Calculated properties

Within HSE06 hybrid DFT, trigonal C₆GeSi₅ (P3m1, #156) (remark: doubtful: it includes the strain energy of another functional's geometry) is found to have an energy of formation of 0.50 eV per atom.

When BaO (rocksalt, Fm-3m) is measured, the band gap is 4.0 eV. Within DD-r2SCANH, B8 BaO is found to have a calculated band gap of 4.54 eV.